Calculated properties

At the r2SCAN ΔSCF on r2SCAN+rVV10 geometries level, a surface Ru atom (bonded to 9 Ru, and to N of the adsorbate; 1.1 Å below the adsorbate-free surface's top heavy atom) beside reacted SiH3(NEt2) (split into C4H11NSi (on O and Ru) and 2 × H (on Ru)) on Ru(0001), with a quarter layer of O in hcp hollows (2×2) (coverage 0.99 per nm²) (remark: its lab check passed, but had no case like this; other products may be lower) shows a core-level Ru 3d5/2 binding energy (from the Fermi level, calibrated to one measured line) of 279.95 eV, a core-level Ru 3d5/2 binding-energy shift (relative to the substrate's own line) of -0.05 eV, an initial-state part of the Ru 3d5/2 shift (relative to the substrate's own line) of -0.05 eV and a final-state (screening) part of the Ru 3d5/2 shift (relative to the substrate's own line) of 0.00 eV.